Computed values

compound, space group, case, theory, calculated smallest direct gap [eV]
SrMg₂P₂O₈, No. 147, "(10-11) face, 3.9 Å thick film", r2SCAN, 4.742